Calculated properties

crystal; symmetry; system; functional; result
ordered YAs0.5Sb0.5; P3m1, no. 156; P = 1.5 GPa; DFT (r2SCAN); calculated Eg 0.0 eV
YRuO3; Pnma; -; SevenNet-0 (machine-learned potential); "G_VRH 41.68 GPa; isotropic Young's modulus in the Voigt–Reuss–Hill (VRH) scheme 115.1 GPa; isotropic Poisson ratio (VRH) 0.381; longitudinal wave speed cL in a polycrystal 5.674 km/s; polycrystalline shear wave velocity 2.490 km/s; elastic Debye temperature θD 368.1 K"
Hf2NbSe3Te3; P3m1, no. 156; -; rev-vdW-DF2; DOS within ~0.2 eV of EF 0.453 states/eV per atom
Ag2MoBr6; R-3; +1% uniaxial strain along [11-20], other dimensions held; hybrid DFT (HSE06); maximum spin magnetic moment on a single atom 1.852 μB